crystal  space group  method  result
ZrSnSe4  Imm2, #44  r²SCAN+rVV10 and r²SCAN  elastic stiffness constant C44 2.9 GPa; elastic stiffness constant C55 16.2 GPa; elastic stiffness constant C66 25.5 GPa
Mg2ScNbO6  R3  r²SCAN  elastic stiffness constant C11 305 GPa; elastic stiffness constant C12 127 GPa; elastic stiffness constant C13 98.2 GPa; elastic stiffness constant C33 270 GPa; elastic stiffness constant C44 87.9 GPa; elastic stiffness constant C14 9.4 GPa
Nb2Ir2InSb  I-42d, #122  r²SCAN  elastic stiffness constant C11 278 GPa; elastic stiffness constant C12 137 GPa; elastic stiffness constant C13 138 GPa; elastic stiffness constant C33 277 GPa; elastic stiffness constant C44 77.6 GPa; elastic stiffness constant C66 78.5 GPa
Ag4CdGe2S7  Cc, #9  r²SCAN  elastic stiffness constant C11 75.9 GPa; elastic stiffness constant C12 39.9 GPa; elastic stiffness constant C13 48.4 GPa; elastic stiffness constant C22 64.6 GPa; elastic stiffness constant C23 43.3 GPa; elastic stiffness constant C33 79.2 GPa